Computed values

formula, case, theory, result
intermediate complex in the ligand exchange Rh(CH2CHCH2)3 + TiCl4 → Rh(CH2CHCH2)2Cl + Ti(CH2CHCH2)Cl3 in the gas phase, "singlet, with both the reactant and the product bonds", ωB97X-D3(BJ), Ti-C distance (bond that the reaction forms) 2.14 Å; Ti-C Mayer bond order (bond that the reaction forms) 1.02
the transition state of the gas-phase protolysis Ti(CH3)2Cp2 + HCl → Ti(CH3)Cp2Cl + CH4, singlet path, ωB97X-D3(BJ), Ti-C distance (breaking bond) 2.24 Å; Ti-C Mayer bond order (breaking bond) 0.81; H-Cl distance (breaking bond) 1.55 Å; H-Cl Mayer bond order (breaking bond) 0.55; Ti-Cl distance (forming bond) 3.65 Å; Ti-Cl Mayer bond order (forming bond) 0.15